Within PET-OMat-S (machine-learned potential), As2 Ca2 Zn1 in I4/mmm is found to have an E_f of -0.8 eV atom⁻¹.
Within LDA, L10 NiCu in P4/mmm is found to have an E_f of 0.1 eV atom⁻¹.
Mo1 Sb1 in P-6m2 was studied in PBE, where its E_f equals 0.3 eV atom⁻¹.
Within PET-OMAD-S (machine-learned potential), chalcopyrite AgInS2 in I-42d is found to have an E_f of -0.4 eV atom⁻¹.
Within PET-OMat-S (machine-learned potential), TiTaRu2 in P4/mmm is found to have an E_f of -0.5 eV atom⁻¹.
In2 La1 in P6_3/mmc was studied in r²SCAN (remark: doubtful), where its E_f equals -0.7 eV atom⁻¹.
Within AM05, TaNb2 in Fd-3m is found to have an E_f of 0.1 eV atom⁻¹.
Within revPBE, C3 Hf1 Ti1 W1 in P3m1 (remark: doubtful: it includes the strain energy of another functional's geometry) is found to have an E_f of -0.6 eV atom⁻¹.